Calculated properties

We ran HSE06+D3(BJ) on a neutral sulfur vacancy (site 2 of 5) in HfSn₃S₅Se₃ in No. 6 (36-site supercell) and found that its calculated HOMO-LUMO energy gap ΔEHL is 0.000 eV.
When Ga substituting for Al in AgAlSSe in I212121 (1 in 8) is calculated with r2SCAN meta-GGA, the unit-cell edge length a is 5.765 Å, the cell length b is 5.964 Å, the lattice constant c is 10.63 Å, the average distance from the dopant site to its 4 nearest neighbors is 2.350 Å and the atomic volume change ΔΩ/Ω0 is 0.131 %.
We ran DFT (PBEsol) on a neutral zinc vacancy (next to 2 Se and 2 Te) in Zn₄Se₃Te in No. 38 (vs. pure elements, 32 atoms/cell) and found that its formation energy is 2.37 eV.
When the (110) surface plane of Ti₃W₂Zn intermetallic in No. 123 (t_film = 6.7 Å) is calculated with HSE06 hybrid DFT, the electronic DOS in a window of about ±0.2 eV centered on the Fermi energy is 0.806 states/eV per atom.